Calculated properties

| Compound | Symmetry | Case | Method | Magnetic ions' share of the states at the poorer edge of the gap by DMFT, taken as 0 if there is no gap or a wide band sets it [%] |
|---|---|---|---|---|
| tetragonal AlFe2B2 | P4/mbm, tetragonal | double counting: fixed, kelvin: 600 | r2SCAN+DMFT at 600 K with a fixed double counting | 0.00 |
| 3R-NbS2 | - | double counting: following, kelvin: 600 | r2SCAN+DMFT at 600 K | 0.00 |
| cubic ZnCo2Ta | Fm-3m, cubic | double counting: fixed, kelvin: 600 | r2SCAN+DMFT at 600 K with a fixed double counting | 0.00 |
| orthorhombic MnTaSi | Pnma, orthorhombic | double counting: fixed, kelvin: 600 | r2SCAN+DMFT at 600 K with a fixed double counting | 0.00 |